Calculated properties

quartz-type germanium(IV) oxide, hydrogen-for-oxygen substitution
functional: r2SCAN
Bader charge of the H atom (defect charge +1): -0.27 e
Bader charge of the H atom (defect charge 0): -0.24 e
Bader charge of the H atom (defect charge -1): -0.17 e

2H-WSe2 [P63/mmc], H on Se's site
functional: r²SCAN+rVV10
Bader charge of the H atom (defect charge +1): -0.46 e
Bader charge of the H atom (defect charge 0): -0.44 e